Simulation summary

Task: estimate the MACE-MPA-0 (machine-learned potential) result for As₂CoMnNa₂ (P4̄m2, No. 115).
Answer: formation energy -0.4 eV per atom

Q: What does MACE-MPA-0 (machine-learned potential) give for Ge₅SiSn₄ (Imm2, No. 44) (ε = +3% along [010], all other strain components zero)?
A: The energy relative to the unstrained cell is 5.785 meV/atom and the uniaxial stress, positive in tension is 2.148 GPa.

Q: What does DFT-LDA give for HgSiSb2 (R3m)?
A: The density of states within about 0.2 eV of the Fermi level is 0.356 states/eV per atom and the mean Fermi velocity is 4.401 10⁵ m/s.

Q: What does PBE+D3(BJ) give for ReSe₈TaW₂ (Pmm2, No. 25)?
A: The density is 9.556 g/cm³, the mean distance to the nearest neighbour is 2.535 Å, the lattice constant a is 3.326 Å, the lattice constant b is 12.46 Å, the lattice constant c is 5.730 Å and the mean distance from the Re site to its 6 nearest neighbours is 2.523 Å.

Task: estimate the PET-MAD-S 1.6 (machine-learned potential) result for PbSi5N8 (Pm).
Answer: formation energy -0.8 eV per atom

Q: What does r2SCAN+rVV10 give for AlAs₅Ga₄ (I4̄, No. 82) (under biaxial strain of -2.4% in the (001) plane)?
A: The electron effective mass is 0.07 electron masses.

Task: estimate the GLLB-SC result for a 2D sheet of MoS₄W (in-plane strain: -1%, biaxial).
Answer: calculated smallest direct gap 2.453 eV

Task: estimate the PET-OMat-S (machine-learned potential) result for C₄CrSiTi₆ (P6̄m2, No. 187).
Answer: shear modulus (Hill average) 107.6 GPa, Young's modulus (Hill average) 273.7 GPa, elastic constant C11 347.8 GPa, elastic constant C12 118.4 GPa, elastic constant C13 124.0 GPa and elastic constant C33 372.6 GPa

Q: What does GGA-PBEsol give for Co₃O₆PdPt₂ (C2/m, No. 12) (remark: doubtful)?
A: The density of states within about 0.4 eV of the Fermi level is 0.290 states/eV per atom.

Q: What does r2SCAN meta-GGA give for AlGa₂N₃ (P6₃mc, No. 186)?
A: The electron effective mass is 0.23 electron masses.

Task: estimate the TASK result for C₂GeSn (Cm, No. 8) (under biaxial strain of +1% in the (001) plane).
Answer: calculated band gap 2.4 eV

Task: estimate the GGA-PBE result for CuIn₄Ni (I422, No. 97).
Answer: density 8.250 g/cm³, mean distance to the nearest neighbour 2.766 Å, lattice constant a 6.599 Å, lattice constant c 5.376 Å and mean distance from the Ni site to its 10 nearest neighbours 2.782 Å